Simulation summary

## the reaction Ti(CH3)Cl3* → Ti(CH2)Cl3* + H* on Si-terminated C54-TiSi2(111) precovered with 17.6 H per nm², 1.36 nm² cell
optB88-vdW//rev-vdW-DF2 results
remark: the same calculation in rev-vdW-DF2 missed its lab check on clean surfaces' barriers; the layer has a lower arrangement that the search missed; the surface itself rearranges; the layer rearranges into a higher form than its reference, and a lower one may exist; the search may have missed a lower arrangement of the layer; may include a further rebuilding of the surface
energy of the transition state relative to the gas-phase reactant: 0.93 eV

## VN in P-6m2, Ni migration by the interstitial mechanism
RPBE on r2SCAN geometries results
remark: not checked against measurements
migration barrier (along [001]): 2.85 eV
migration barrier (in all three dimensions): 2.85 eV
solution energy at the highest saddle (against bulk Ni): 9.99 eV

## a single Zr adatom at a B step (with a triangular microfacet) of Ru(0001)
r2SCAN+rVV10 results
remark: the slab's magnetism may be an artefact
energy at the step's foot relative to the terrace: -0.675 eV

## pristine Al(111) slab, band of the Al-Cl stretch of Cl bonded to Al and Mo (3 modes per cell) at the reacting site after the step MoOCl4 → MoOCl3* + Cl*, cell area 1.1 nm²
rev-vdW-DF2 results
remark: such values missed their lab check in r2SCAN+rVV10; the product may have lower forms
harmonic wavenumber (intensity-weighted mean): 305 cm-1

## bare GaAs(110), band of the umbrella of CH3 bonded to N (mixed with the antisymmetric deformation of CH3 bonded to Si; 2 modes per cell) at the reacting site after the step SiMe3(NMe2) → SiMe3* + NMe2*, 1.4 nm² cell
r2SCAN+rVV10 results
remark: the product may have lower forms
harmonic wavenumber of the band's lowest mode: 1419 cm-1
harmonic wavenumber of the band's highest mode: 1443 cm-1

## bare (100) surface of ZrN, ordered monolayer of the carboxylic acid C5H10O2 (R-COOH → RCOO* + ½ H2, R = butyl), surface density 3.18 molecules per nm², 1 in each cell
optB88-vdW on rev-vdW-DF2 geometries results
remark: not checked against measurements
reaction energy per molecule (from the uncoated surface and the gas, negative if favourable): -3.62 eV

## a 2-atom Nb cluster on bare monoclinic HfO2(-111), lowest form found, unreacted with the surface
PBEsol results
remark: the same calculation in r2SCAN+rVV10 missed its lab check
energy per atom relative to the bulk metal: 2.98 eV

## wurtzite aluminum nitride, (Ga_{Al} + V_{N}) complex, charge +2, spin 1/2, about Cs symmetry, nucleus: Al with 3 N at 1.82 Å, 3.63 Å from the atom with the most spin
PBEsol on HSE06 geometries results
quadrupole coupling eQVzz/h of ²⁷Al: 27.0 MHz
net spin on the atom (in its Voronoi cell): 0.064 electrons